First-principles data

[HSE06 hybrid DFT] CaIn2Zn3 (P4/mmm, #123): ω_max(Γ) of the simulation cell = 177.7 cm^-1
[r2SCAN meta-GGA] Zr4CuGaC2 (P-6m2, #187), cell parameters taken from Ti4CuGaC2: mean NN distance = 2.304 Å, mean bond length between the Zr site and its 3 nearest neighbours = 2.183 Å
[HSE03] La2ZnHgHf2As6 (Pm, #6): volume = 23.3 Å³/atom
[r2SCAN meta-GGA] ScInAl2N4 (R-3m): volume = 10.1 Å³/atom
[HISS] SrMgAu2Sn (I-4m2, #119): calculated energy band gap = 0.00 eV
[r2SCAN meta-GGA] YInAl2N4 (I-4, #82), biaxial ε∥ = +1.5%, (001) plane: calculated energy band gap = 2.18 eV
[HSE06 hybrid DFT] ZrCoNiZn (F-43m, #216), [111] axis strained uniaxially by -0.5%: calculated energy band gap = 0.00 eV
[DFT (PBEsol)] NbRhNi2 (P4/mmm, #123): ΔEf = -0.39 eV atom⁻¹
[DFT (PBEsol)] Ru2Ti3Al (Amm2) (remark: doubtful: it relaxed to a cell whose proportions differ from the given one's by over 8%): calculated energy band gap = 0.00 eV
[MACE-MPA-0 (machine-learned potential)] MnSnNi10 (C2/m, #12): bulk elastic modulus = 176 GPa
[DFT (PBEsol)] B2CSe (I-42d): stiffness matrix element C13 = 109.2 GPa, stiffness matrix element C33 = 407.7 GPa, stiffness matrix element C44 = 213.9 GPa, νH = 0.148, longitudinal acoustic velocity (polycrystalline average) = 9.613 km s⁻¹, shear sound speed (polycrystalline) = 6.179 km s⁻¹
[PET-OMAD-S (machine-learned potential)] Ge8Si7C (R3m, #160): volume = 20.1 Å³/atom
[r2SCAN meta-GGA] BaHfSb2O8 (C2/m, #12) (remark: without LO-TO splitting): ω_max(Γ) = 861 cm^-1
[GW (G0W0 from r2SCAN)] hexagonal diamond Si, biaxial ε∥ = +1%, (11-20) plane: calculated lowest direct band-gap energy E_dir = 1.741 eV [observed: unstrained Si (diamond, Fd-3m): smallest direct gap 3.4 eV (approximate)]
[r2SCAN meta-GGA] Lu3InS6 (R3, #146) (remark: without LO-TO splitting): ω_max(Γ) = 339 cm^-1
[optB88-vdW] Ti4S7Te (R3m, #160) (remark: doubtful: the gap is so narrow that the bands may be crossed or inverted): calculated energy band gap = 0.14 eV